Q: What does DFT (LDA) give for W2VSnS8 (Imm2) (-2.25% biaxial strain in the (010) plane)?
A: The magnetic moment is 0.08 μB per atom.

Q: What does MS-B86bl give for the Mg-Mn-Pd compound Mg4MnPd5 (P4/mmm) (remark: not the ground state)?
A: The magnetic moment is 0.46 μB per atom.

Task: estimate the DFT (r2SCAN) result for Ca2Co3PdGe2P2 (C2).
Answer: magnetic moment 0.26 μB per atom

Q: What does DFT (PBEsol) give for Mn2Ti2CSi2 (I4/mmm) (on the lattice of Mn2Zr2CSi2)?
A: The magnetic moment is 0.34 μB per atom.

Q: What does DFT (r2SCAN) give for the Co-Cu compound CoCu (P-3m1)?
A: The magnetic moment is 0.92 μB per atom.

Task: estimate the DFT (r2SCAN) result for USn (R-3m) (+2.4% uniaxial strain along [0001]).
Answer: magnetic moment 1.20 μB per atom

Task: estimate the hybrid DFT (HSE06) result for Co3Al2Se6 (R3) (spins up-up-down).
Answer: magnetic moment 0.27 μB per atom

Task: estimate the DFT (PBEsol) result for high-temperature V3O5 (C2/c) (at p = 2.5 GPa).
Answer: magnetic moment 0.61 μB per atom

Q: What does DFT (PBEsol) give for CrNi7 (P4/mmm)?
A: The magnetic moment is 0.00 μB per atom.

Task: estimate the hybrid DFT (HSE06) result for the Ni-Cu compound Ni5Cu (P-6m2) (biaxial ε∥ = +0.75%, (0001) plane).
Answer: magnetic moment 0.72 μB per atom

Task: estimate the DFT (PBEsol) result for the Ca-La-Gd-Cu compound CaLaGdCu6 (P6/mmm).
Answer: magnetic moment 0.82 μB per atom

Q: What does hybrid DFT (HSE06) give for Ba2ScFeO6 (barium scandium iron oxide) (P4/mmm) (ordered, space group P4/mmm, 67% unlike pairs)?
A: The magnetic moment is 0.30 μB per atom.

Q: What does TASK give for CrFCl2 (Immm) (biaxial ε∥ = +2%, (001) plane)?
A: The magnetic moment is 0.75 μB per atom.

Q: What does HSE12s give for Cs2FeF6 (cesium iron fluoride) (P-3m1) (spins antiparallel between neighbouring (10-11) planes)?
A: The magnetic moment is 0.00 μB per atom.

Task: estimate the optB88-vdW result for MnRh2Cd4 (P4/mmm).
Answer: magnetic moment 0.00 μB per atom

Q: What does MS-B86bl give for Fe2Co3Pt2Ni (Amm2)?
A: The magnetic moment is 1.59 μB per atom.